(0 1 1̄)-oriented triclinic C₂₈H₃₀O₂N₈Se₈S₄ surface (P1̄, #2) / r2SCAN+rVV10 / surface energy: 0.1 J/m²
(2 1 0)-oriented cubic BePt surface (P2₁3, #198) / r²SCAN / surface energy: 2.0 J/m²
(0 2 1)-oriented orthorhombic NiP₂Zn surface (Cmcm, #63), spin-paired calculation / r²SCAN / surface energy: 0.6 J/m²
(1 1 0)-oriented cubic B₆GaMn₂₂ surface (Fm3̄m, #225) / r²SCAN / surface energy: 2.2 J/m²
(1 0 1)-oriented orthorhombic NiO₂Sr surface (Cmcm, #63), spin-paired calculation / r2SCAN+U / surface energy: 1.1 J/m²
(011̄2)-oriented rhombohedral Al₄Co₂Mn surface (R3̄m, #166) / r²SCAN / surface energy: 2.0 J/m²
(1 1 0)-oriented cubic BaFe₃NaO₆ surface (Ia3̄, #206) / r2SCAN+U (remark: perhaps lowered by a distortion) / surface energy: 0.7 J/m²
(0 0 1)-oriented triclinic C₁₄LiS₄TiV surface (P1, #1) / r²SCAN / surface energy: 0.1 J/m²
(1 1 1)-oriented triclinic AgSbSe surface (P1̄, #2) / r2SCAN+rVV10 / surface energy: 0.5 J/m²
Sr2AlGeRu2O10 (P2/c), (100) surface / r²SCAN / surface energy: 1.0 J/m²
(112̄0)-oriented rhombohedral Co₄Ge₂MnTi surface (R3̄m, #166) / r²SCAN / surface energy: 2.1 J/m²
(0001)-oriented trigonal Ge₂S₅Sb₂ surface (P3̄m1, #164) / r2SCAN+rVV10 / surface energy: 0.1 J/m²
(1 1 4)-oriented tetragonal CrGa₃Ru₄ surface (I4/mmm, #139) / r²SCAN / surface energy: 2.1 J/m²
orthorhombic LiO₃ (lithium ozonide) (Imm2, #44), (1 1 0)-oriented surface / r²SCAN / surface energy: 0.2 J/m²
ScCrCAs (P63mc), (10-10) surface / r²SCAN / surface energy: 1.4 J/m²
(0 1 1)-oriented orthorhombic AsGa₂Ni₃ surface (Pnma, #62), spin-paired calculation / r²SCAN / surface energy: 1.4 J/m²
(1 1̄ 1)-oriented triclinic Nb₂O₉V₄ surface (P1, #1) / r²SCAN / surface energy: 1.4 J/m²
(101̄5)-oriented trigonal N₂WZn surface (P3m1, #156) / r²SCAN (remark: may be polar) / surface energy: 2.1 J/m²
(2 1 1)-oriented Heusler Pd₂SnTi surface (Fm3̄m, #225) / GGA-PBEsol / surface energy: 1.6 J/m²
(1 0 3)-oriented tetragonal Al₄Co₈Fe₃Zr surface (I4/mmm, #139) / r²SCAN / surface energy: 2.5 J/m²
TiMoCo2Ge2 (P-42c), (111) surface, no spin / r2SCAN+rVV10 (remark: may be polar) / surface energy: 2.8 J/m²
(1 1 3)-oriented tetragonal CuFe₃Pt₄ surface (P4/mmm, #123) / r²SCAN / surface energy: 2.0 J/m²
rhombohedral S (sulfur) (R3̄, #148), (41̄3̄2)-oriented surface / r2SCAN+rVV10 / surface energy: 0.2 J/m²
(101̄1)-oriented hexagonal Co₃GaGe₂Zr₃ surface (P6̄2m, #189) / r²SCAN / surface energy: 2.1 J/m²
(0 0 1)-oriented tetragonal Bi₃Ca₆MnN₂ surface (I4/mmm, #139) / r2SCAN+rVV10 / surface energy: 0.5 J/m²
(1 1 0)-oriented orthorhombic CoFe₁₄Ge surface (Cmmm, #65) / r²SCAN / surface energy: 2.4 J/m²
(0001)-oriented rhombohedral C₂HfTa₂ surface (R3̄m, #166) / r²SCAN / surface energy: 3.1 J/m²
(1 0 1)-oriented tetragonal Ba₃O₁₅ReTa₄ surface (P4/mbm, #127) / r²SCAN (remark: perhaps lowered by a distortion) / surface energy: 1.1 J/m²
(0 0 1)-oriented orthorhombic GaH₂Nb₁₀Sn₇V₁₄ surface (Cmmm, #65) / GGA-PBEsol / surface energy: 2.0 J/m²
Bi2O3 (P-421c), (100) surface / r²SCAN / surface energy: 0.4 J/m²
(3 1 1)-oriented orthorhombic O₆Sc₂Sr₃ surface (Cmcm, #63) / r²SCAN / surface energy: 1.1 J/m²
(1 0 0)-oriented monoclinic NbS₆V surface (Pm, #6) / r2SCAN+rVV10 (remark: may be polar) / surface energy: 0.4 J/m²